Simulation summary

DD-PBE0 on HSE06 geometries gives a nearest-neighbor Sc_Al–V_Al pair in aluminium nitride (charge -2, spin 1/2, about C1 symmetry, nucleus: Al with 4 N at 1.88 to 1.90 Å, 4.6 Å from the atom with the most spin) a quadrupole coupling eQVzz/h of ²⁷Al of 2.16 MHz and a net spin on the atom (in its Voronoi cell) of 0.004 electrons.